Simulation summary

Calculations on RbBiBeS₃ in P2₁/m with r²SCAN+rVV10 yield an E_f of -0.96 eV atom⁻¹.

Calculations on Ca₂Rh₂In in Immm with DFT (r2SCAN) yield a 4d orbital population per Rh atom (occupied states) of 8.7, a band center ε_4d − EF of occupied Rh states of -1.95 eV, a 5s orbital population per In atom (occupied states) of 1.4, a band center ε_5s − EF of occupied In states of -5.89 eV, a 5p orbital population per In atom (occupied states) of 2.3 and a band center ε_5p − EF of occupied In states of -2.58 eV.

With r²SCAN+rVV10, we obtain for Ag₅CuCl₈ in I-4 a net spin moment of 0.12 Bohr magnetons per atom.

Calculations on Ba₂RhPt₃Sn₄ in P-4m2 with DFT (r2SCAN) yield a 5s orbital population per Sn atom (occupied states) of 1.5, a band center ε_5s − EF of occupied Sn states of -7.57 eV, a 5p orbital population per Sn atom (occupied states) of 2.8 and a band center ε_5p − EF of occupied Sn states of -3.08 eV.

With DFT (r2SCAN), we obtain for CaLa₂Zn₈ in Immm a smallest zinc–zinc separation d_min of 2.49 Å, a first-neighbor distance r(Ca–Zn) of 3.12 Å and a first-neighbor distance r(La–Zn) of 3.12 Å.

Calculations on C14H26Cl8Cu2N4O2 in P-1 with r²SCAN+rVV10 yield a first-neighbor distance r(Cu–Cl) of 2.26 Å.

With DFT (r2SCAN), we obtain for Ta₄Nb₂W₅ in P-1 an average volume of tantalum atoms by Bader partitioning of 16.0 Å3, an average volume of niobium atoms by Bader partitioning of 15.0 Å3 and an average volume of tungsten atoms by Bader partitioning of 18.4 Å3.

With DFT (r2SCAN), we obtain for Mg₃HfZr in P6₃mc an average net Bader charge per Mg atom of 0.97 e, an average net Bader charge per Hf atom of -1.41 e and an average net Bader charge per Zr atom of -1.49 e.

With DFT (r2SCAN), we obtain for Li₃Y₂PuS₆ in C2/m a μ_Pu of 4.70 μ_B.

Calculations on K₂NaZnH₅ in I4/mcm with r²SCAN + SOC yield a spin-splitting energy ΔE (VB) of 0.00 meV, a valence-band spin-splitting constant of 0.00 eV Å, a conduction-electron spin splitting of 0.00 meV and a coefficient α of the linear-in-k spin splitting in the conduction band of 0.00 eV Å.

With r²SCAN+rVV10, we obtain for Sn2TeAt2 in R-3m an energy spacing of the two uppermost valence bands of 1.39 eV.

With DFT (r2SCAN), we obtain for YIr3Si7 in R-3c a 4d orbital population per Y atom (occupied states) of 2.1, a band center ε_4d − EF of occupied Y states of -4.45 eV, a 5d orbital population per Ir atom (occupied states) of 8.0, a band center ε_5d − EF of occupied Ir states of -4.72 eV, a 3p orbital population per Si atom (occupied states) of 2.7 and a band center ε_3p − EF of occupied Si states of -5.49 eV.

Calculations on Mg₆NiRh₂ in P4₂/mnm with DFT (r2SCAN) yield an ε′(633 nm) of -4.5 and a dielectric loss factor ε″ at 633 nm wavelength of 12.

With r²SCAN+rVV10, we obtain for TiBiH in P4/nmm a net spin moment of 0.04 Bohr magnetons per atom.

Calculations on ZnSnF₄ in P1 with DFT (r2SCAN) yield a pressure coefficient of the band gap dE_g/dP of -195 meV/GPa, a calculated ∂Eg/∂(ln V) of 4.84 eV, a calculated direct-gap volume deformation potential aV of 5.27 eV and an incompressibility K of 24.7 GPa.

Calculations on Li₃As in P6₃/mmc with DFT (r2SCAN) yield a bulk modulus divided by modulus of rigidity of 1.14, a compressional wave velocity of 5.67 km s⁻¹, a transverse wave speed cT of 3.61 km s⁻¹, a mean sound speed of 3.97 km s⁻¹, a Debye temp. of 469 K and a minimum lattice thermal conductivity of 1.1 W/m-K.

With hybrid DFT (HSE06), we obtain for Cs₃YAc₂S₆ in C2/m a calculated band gap of 3.42 eV.

With DFT (r2SCAN), we obtain for ScZrAuIn in P4mm a Fermi-level DOS projected onto Sc 3d orbitals (per eV per Sc atom) of 1.01, a Fermi-level DOS projected onto Zr 4d orbitals (per eV per Zr atom) of 1.30, a Fermi-level DOS projected onto Au 5d orbitals (per eV per Au atom) of 0.10, a Fermi-level DOS projected onto In 5s orbitals (per eV per In atom) of 0.029 and a Fermi-level DOS projected onto In 5p orbitals (per eV per In atom) of 0.23.

Calculations on La5Ge2Sb2 in Cmce with r²SCAN+rVV10 yield an unsigned quadrupole coupling constant (QCC) of Sb of 68.8 MHz and a highest Sb NQR frequency of 18.4 MHz.

Calculations on PoI₂Br₆ in C2/c with r²SCAN+rVV10 yield an atomic volume of 38.2 A^3/atom.

With DFT (r2SCAN), we obtain for Tl₆RuO₆ in R-3 a Curie point Tc of 322 K, a T_ord (mean field) of 402 K, a Curie-Weiss temperature θCW of 402 K and a total magnon bandwidth W_mag of 165 meV.

Calculations on Sr2AgF8 in Immm with r²SCAN shifted to the HSE06 gap yield a static refractive index n(0) of 1.86, a high-frequency dielectric constant of 3.45, a n(589 nm) of 1.99, a birefringence Δn at long wavelengths of 0.429, a birefringence at 589 nm of 0.509 and an Abbe's number of 6.6.

With r²SCAN+U+rVV10, we obtain for MnPdO₄ in C2/m a hole mass 3° off the a-axis of 1.8 mₑ, an effective hole mass parallel to b of 2.5 mₑ and a hole eff. mass (3° from ab-plane normal) of 5.8 mₑ.

With DFT (r2SCAN), we obtain for Ti₃PdC in Cmcm a Fermi-level DOS projected onto Ti 3d orbitals (per eV per Ti atom) of 0.74, a Fermi-level DOS projected onto Pd 4d orbitals (per eV per Pd atom) of 0.19 and a Fermi-level DOS projected onto C 2p orbitals (per eV per C atom) of 0.056.

Calculations on PbRhPuO₆ in P-31c with DFT (r2SCAN) yield a hull distance of 132 meV/atom, a crystal binding energy relative to isolated atoms of 4.91 eV atom⁻¹, a calculated density of 8.19 g/cc and a DFT+SOC formation energy of -1.769 eV atom⁻¹.

Calculations on CaLaFeTiO6 in Pc with r²SCAN+U shifted to the HSE06 gap yield an optical absorption edge at 1 μm⁻¹ (direct transitions only) of 3.61 eV, a calculated absorption onset energy minus bandgap of 0.14 eV, an optical absorption edge at 10 μm⁻¹ (direct transitions only) of 4.08 eV, an α_dir(589 nm) of 0.00 per μm and an ideal solar cell efficiency η (thickness L = 0.5 μm, direct absorption) of 0.9 %.

With r²SCAN+rVV10, we obtain for KPb2InBr6 in R3 an electron effective mass m* of 1.00 mₑ.

With r²SCAN+rVV10, we obtain for C₁₇H₁₃N₃O in P-1 a Vzz(O) of 16.2 ×10²¹ V/m², a ηQ(O) of 0.56, an unsigned quadrupole coupling constant (QCC) of O of 10.0 MHz and a highest O NQR frequency of 2.84 MHz.

With r²SCAN+rVV10, we obtain for B1 SrS an average volume of strontium atoms by Bader partitioning of 18.8 Å3 and an average volume of sulfur atoms by Bader partitioning of 35.6 Å3.

With DFT (r2SCAN), we obtain for Ti₅Ta₂Rh in Fmm2 a smallest titanium–titanium separation d_min of 2.68 Å, a first-neighbor distance r(Ti–Ta) of 2.72 Å and a first-neighbor distance r(Ti–Rh) of 2.76 Å.

With r²SCAN+U, we obtain for NdMn₃V₄O₁₂ in R-3 a Vzz(Mn) of 10.9 ×10²¹ V/m², a ηQ(Mn) of 0.33, an unsigned quadrupole coupling constant (QCC) of Mn of 86.7 MHz and a highest Mn NQR frequency of 25.5 MHz.

With DFT (r2SCAN), we obtain for LaIrGaN in P4/nmm a shear elastic modulus of 45.3 GPa, an E of 123 GPa, a lateral contraction ratio ν of 0.35, a calculated density of 9.85 g/cc, an incompressibility K of 136 GPa and an elastic anisotropy (universal index) of 0.29.